Computed values

amorphous form of InGaZnO4, In atom (bonded to 6 O; 3.88 Å from the defect) at an O vacancy holding one H (charge +1; as H on metal; the missing O was bonded to 2 Ga and 1 Zn; nearest metals Ga at 1.8 Å, Zn at 1.8 Å, Ga at 2.9 Å, Zn at 3.8 Å and Ga at 3.9 Å) by LAK on r2SCAN geometries (remark: such values missed their lab check, which had only other elements; a learned potential made the glass) => indium-115 quadrupolar coupling C_Q -226 MHz